ωB97X-D3(BJ) gives the gas-phase ligand exchange NbF5 + GeH4 → NbHF4 + GeH3F a d(Nb–H) of the new bond in the first product of 1.73 angstrom, a Mayer bond order of the first product's new niobium–hydrogen bond of 0.96, a Hirshfeld atomic charge of niobium in product 1 of 1.05 e, a Ge-F distance (new bond, second product) of 1.75 angstrom, a BO_Mayer(Ge–F) of the new bond in product 2 of 0.92 and a q(Ge) (Hirshfeld, second product) of 0.41 e.